Within G0W0+BSE, BaCaSnO4 (Cmc21) (on the lattice of BaSrSnO4) is found to have a n at 589 nm including e–h interaction of 1.970.

SeOH2 (Pca2_1) (at 3 gigapascals) was studied in HSE06+BSE, where its n at 589 nm including e–h interaction equals 2.404.

Within G0W0+BSE, zinc aluminate (P-42m) is found to have a n at 589 nm including e–h interaction of 1.738. When ZnAl2O4 (Fd-3m) is measured, the refractive index is 1.78 (single crystal, at 589 nm, 298 K).

LaYO3 (Imma) (+2% biaxial strain in the (100) plane) was studied in HSE06+BSE, where its n at 589 nm including e–h interaction equals 2.132.